## O(2×1)/Mo(110) with threefold-hollow adsorption at θ_O = 0.5, surface Mo atom (bonded to 2 O and 10 Mo, and to Cl of the adsorbate; 1.1 Å below the adsorbate-free surface's top heavy atom; one of 2 alike) beside intact adsorbed WCl5, θ = 0.89 nm⁻²
r2SCAN ΔSCF on r2SCAN+rVV10 geometries results
remark: its lab check passed, but had no case like this; partly dissociated, with a bond stretched by over 18%; at best metastable, as a reacted form is lower
initial-state Mo 3d5/2 chemical shift referenced to the substrate signal: 0.47 eV